- 10^20.6 cm⁻³ Mg-doped CuScO$_2$ from growth at 890 °C, Cu share 1 and anion share 1: HSE06 with PBEsol spin-orbit and vibrational shifts acceptor level above the valence band maximum 0.256 eV
- 4H-SiC, doped with 10^19.9 cm⁻³ Al, grown at 2000 °C with anion share 1: HSE06 with charged-cell correction acceptor level above the valence band maximum 0.213 eV